Simulation summary

According to rev-vdW-DF2, a neutral Ti-on-Cu antisite defect (next to 4 Co, 4 Cu and 6 Ti) in Ti$_4$CoCu$_3$ in I4mm (supercell size: 32 atoms, reference: pure elements) (remark: doubtful: it includes the strain energy of another functional's geometry) has an E$_f$ of 0.81 eV. At the r2SCAN+rVV10 level, a neutral Y interstitial in Y6ScGaN8 in R-3m (48-atom cell, from the pure elements) shows an E$_f$ of 6.48 eV. According to r2SCAN+rVV10+SOC, a neutral Rh vacancy in Rh2CuAl8 in C2/m (33-atom cell, from the pure elements) has an E$_f$ of 3.80 eV. At the r2SCAN+D3(BJ)-ATM level, a neutral Ag-on-Sr antisite defect (next to 3 Ag) in Sr$_7$Pd$_2$Ag$_2$ in Imm2 (supercell size: 33 atoms, reference: pure elements) shows an E$_f$ of 0.65 eV. According to PET-OMAD-S (machine-learned potential), a neutral Rh-on-Ti antisite defect in Mg$_3$TiRh$_4$ in R-3m (supercell size: 32 atoms, reference: pure elements) has an E$_f$ of 2.98 eV. At the HSE06 level, a neutral Pd vacancy defect (site 2 of 2) in Ti$_5$Pd$_3$ in P4/mmm (titanium-rich, 32 atoms/cell) (remark: doubtful: it includes the strain energy of another functional's geometry) shows an E$_f$ of 1.41 eV. According to LDA, a neutral Zn interstitial in Mg3Y3Ir2Zn in P31m (27-atom cell, from the pure elements) (remark: doubtful: it includes the strain energy of another functional's geometry) has an E$_f$ of 0.97 eV. At the HSE06 level, a neutral Pt-on-Mo antisite defect in MoPt$_3$ in P4/mmm (molybdenum-rich, 36 atoms/cell) (remark: doubtful: it includes the strain energy of another functional's geometry) shows an E$_f$ of 0.90 eV. At the HSE06 level, a neutral C vacancy defect (site 1 of 5) in Hf$_2$Zr$_2$MoC$_5$ in R3m (supercell size: 30 atoms, reference: pure elements) (remark: doubtful: it includes the strain energy of another functional's geometry) shows an E$_f$ of 0.96 eV. At the PBEsol level, a neutral Te-on-Hg antisite defect (next to 4 S) in Cd$_3$Hg$_2$S$_4$Te in Imm2 (supercell size: 30 atoms, reference: pure elements) shows an E$_f$ of 2.22 eV. According to HSE06, a neutral Mg-on-Au antisite defect in BaMgAu$_2$Ga in I-4m2 (supercell size: 25 atoms, reference: pure elements) (remark: doubtful: it includes the strain energy of another functional's geometry) has an E$_f$ of 1.35 eV. According to BEEF-vdW, a neutral Pd vacancy (site 4 of 7) in Pd14CuBi in Amm2 (32-atom cell, from the pure elements) (remark: doubtful: it includes the strain energy of another functional's geometry) has an E$_f$ of 0.99 eV. According to r2SCAN, a neutral La vacancy defect (site 2 of 2) in La$_2$ScZrAs$_4$ in P2/m (supercell size: 32 atoms, reference: pure elements) has an E$_f$ of 4.68 eV. At the PBEsol level, a neutral In vacancy defect in In$_4$Ga$_3$AlSe$_8$ in P-42m (supercell size: 32 atoms, reference: pure elements) (remark: doubtful: a reported test of magnetic order or of stability may not show what is said of it) shows an E$_f$ of 0.88 eV. According to HSE06, a neutral Hf-on-Zr antisite defect in HfZrCTe in P6$_3$mc (supercell size: 32 atoms, reference: pure elements) (remark: doubtful: it includes the strain energy of another functional's geometry) has an E$_f$ of 0.27 eV. According to r2SCAN+SOC, neutral interstitial Cu in MgHgZn$_4$Te$_6$ in Cm (supercell size: 36 atoms, reference: pure elements) (remark: doubtful: it includes the strain energy of another functional's geometry) has an E$_f$ of 1.87 eV. According to MACE-MPA-0 (machine-learned potential), a neutral N vacancy defect (next to 5 Ti) in TiNbCN in P-6m2 (supercell size: 36 atoms, reference: pure elements) has an E$_f$ of 3.46 eV. At the mBEEF level, a neutral Al-on-Ru antisite defect (next to 8 Al, 1 Co and 5 Ru) in Ru$_2$CoCu$_2$Al$_5$ in P4mm (supercell size: 40 atoms, reference: pure elements) (remark: doubtful: it includes the strain energy of another functional's geometry) shows an E$_f$ of 0.57 eV. According to PET-OMat-S (machine-learned potential), a neutral Si-on-Ru antisite (14-fold site) in Ru5Si3 in P63/mcm (32-atom cell, Ru-rich) has an E$_f$ of 1.24 eV. At the PBEsol level, a neutral Al vacancy defect (site 3 of 3) in Ga$_5$Al$_3$As$_4$Sb$_4$ in Cm (supercell size: 32 atoms, reference: pure elements) (remark: doubtful) shows an E$_f$ of 2.63 eV. At the r2SCAN level, neutral interstitial Li in CdZn$_3$S$_3$Se in Amm2 (supercell size: 32 atoms, reference: pure elements) shows an E$_f$ of 0.57 eV. At the r2SCAN level, a neutral S vacancy defect (next to 5 Pb and 1 Sn) in Pb$_6$CdSnS$_8$ in P2/m (supercell size: 32 atoms, reference: pure elements) shows an E$_f$ of 2.36 eV. According to LDA, a neutral Se vacancy defect in MgZn$_3$Se$_4$ in P-43m (supercell size: 32 atoms, reference: pure elements) (remark: doubtful: it includes the strain energy of another functional's geometry) has an E$_f$ of 4.28 eV. At the HSE06 level, a neutral Ga vacancy (5-fold site) in SrRhGa3 in I4mm (25-atom cell, from the pure elements) (remark: doubtful: it includes the strain energy of another functional's geometry) shows an E$_f$ of 1.46 eV. According to PET-OMAD-S (machine-learned potential), a neutral Ga-on-Y antisite in Y2Cu4GaAl3 in P-4m2 (30-atom cell, from the pure elements) has an E$_f$ of 2.97 eV. According to r2SCAN+rVV10, a neutral Au-on-Ga antisite (site 2 of 3) in La2IrAu3Ga4 in P-4m2 (30-atom cell, from the pure elements) has an E$_f$ of 0.65 eV. According to r2SCAN+rVV10, a neutral Al vacancy defect (4-fold site) in NiZn$_2$Al$_6$ in P31m (supercell size: 27 atoms, reference: pure elements) has an E$_f$ of 1.20 eV. At the r2SCAN+D3(BJ) level, a neutral H vacancy defect (site 3 of 4) in AgCN$_4$H$_4$ in P-1 (supercell size: 40 atoms, reference: pure elements) shows an E$_f$ of 1.89 eV. According to HSE06, a neutral Pd-on-Te antisite in SrPdTe in P63/mmc (24-atom cell, from the pure elements) (remark: doubtful: it includes the strain energy of another functional's geometry) has an E$_f$ of 2.77 eV. At the PBEsol level, a neutral Pd vacancy defect (14-fold site) in La$_2$Pd$_5$Ge$_2$ in P4/mmm (supercell size: 36 atoms, reference: pure elements) shows an E$_f$ of 1.84 eV. At the r2SCAN level, a neutral Li vacancy defect in lithium tetraiodogallate in I-4 (supercell size: 48 atoms, reference: pure elements) shows an E$_f$ of 3.72 eV. At the MACE-MPA-0 (machine-learned potential) level, a neutral Ga vacancy defect (site 1 of 2) in InGa$_2$Al$_2$P$_5$ in Cm (supercell size: 30 atoms, reference: pure elements) shows an E$_f$ of 2.87 eV.